Simulation summary

Within r²SCAN, tetragonal HgLi2O2 [I4/mmm] is found to have a mass per unit volume of 7.07 g/cm^3 and a cohesive energy (E_coh) of 3.21 eV atom⁻¹.